DFT results

| formula | symmetry | case | functional | remark | result |
|---|---|---|---|---|---|
| Ti6Pt7Al16 | Fm-3m | In substituting for Al (13-fold site), 1 in 16 | r2SCAN+SOC | - | DOS near E_F (about ±0.4 eV) 0.290 states/eV per atom |
| orthorhombic Rb₂As₃ | Fmmm | neutral V_Rb center (10-fold site), 30-atom cell | HSE | doubtful | cell spin magnetic moment 0.000 Bohr magnetons; largest on-site spin moment 0.000 Bohr magnetons |
| HfNb2C3 | P-3m1 | (10-10) surface, 8.3 Å film | HSE | - | DOS near E_F (about ±0.2 eV) 0.268 states/eV per atom |
| tetragonal NiAu (001) | P4/nmm | 13.9 Å film | PBEsol+DMFT | - | maximum long-time d-shell magnetic moment in the paramagnetic phase 0.438 Bohr magnetons; largest instantaneous d-shell moment m_inst 1.035 Bohr magnetons; quasiparticle mass enhancement 1/Z 2.798 |
| NiAg2Al5 | R3m | (11-20) surface, 5.7 Å film | GGA-PBEsol | doubtful: the cells may differ in a second way, such as a distortion that only some of them made, so their differences needn't come from the stated change | DOS near E_F (about ±0.2 eV) 0.527 states/eV per atom |
| monoclinic MgZnPbSnTe₄ | P2/m | - | HSE | - | computed energy band gap 0.00 eV |
| Pt₂SnBi | - | (001)-oriented slab, about 15 Å thick ({10-10} on the underlying hexagonal axes), with As for the outermost Bi | GGA-PBEsol | - | electron work function 5.09 eV |
| tetragonal CeC2 | I4/mmm | - | r²SCAN | doubtful: the average over energy may be far from the value at the Fermi level itself, and can even change the other way | DOS near E_F (about ±0.2 eV) 1.408 states/eV per atom |
| CaB2F8 | C2/m | - | rev-vdW-DF2 | doubtful | harmonic mean of the directional hole effective masses 6.862 m_0 |
| LaPd4Ge2 | P42/mnm | - | GGA-PBEsol | without LO-TO splitting | ω_max(Γ) 232 cm-1 |
| monoclinic OsAlO₄ | P2₁/c | - | r²SCAN | - | net magnetization 0.17 μB per atom |
| tetragonal La₅PSb₄ | I4/mmm | - | vdW-DF2 | doubtful: it includes the strain energy of another functional's geometry | ΔH_f -1.32 eV atom⁻¹ |
| trigonal Pd₂AgSn₂ | P-3m1 | - | r²SCAN | - | volume 19.7 Å^3/atom |
| VMo2 | Cmcm | (001) surface, 13.0 Å film | r²SCAN | - | DOS near E_F (about ±0.2 eV) 0.755 states/eV per atom |
| monoclinic CuAgSnS₂Se | P2₁ | - | PET-OMAD-S (machine-learned potential) | - | transverse acoustic velocity v_T in polycrystalline form 1.788 km s⁻¹; Debye characteristic temperature from elastic data 212.8 K |
| tetragonal MnGaSi (110) | I4/mmm | 8.3 Å film | GGA-PBEsol | - | electron work function 4.60 eV |
| tetragonal Ir₂Rh (101) | I4/mmm | 10.5 Å film | r²SCAN | - | DOS near E_F (about ±0.2 eV) 1.173 states/eV per atom |
| HgZnSn2Sb4 | Ama2 | - | HSE | doubtful: it includes the strain energy of another functional's geometry | ΔH_f -0.04 eV atom⁻¹ |
| 4H(a)-TaSe₂ | - | - | r2SCAN+rVV10 | - | DOS near E_F (about ±0.4 eV) 0.636 states/eV per atom |
| monoclinic V₂MnBr₆ | C2/m | 2D sheet, 1 layer | rVV10 | not the ground state | net magnetization 1.22 μB per atom |
| Pd4NiIn5 | P4/mmm | - | r2SCAN+rVV10 | - | ΔH_f -0.49 eV atom⁻¹ |
| monoclinic Ca₂CrNbO₆ (010) | P2₁/c | 5.5 Å film | HSE | not the ground state | ionization potential (IP) 5.36 eV |
| RhPt2Al3 | - | (110) film, about 8 Å thick, with Ru for the outermost Al | HSE | - | net magnetization 0.61 μB per atom |
| orthorhombic CaRhBi (100) | Pnma | 3.6 Å film | GGA-PBEsol | - | ionization potential (IP) 3.54 eV |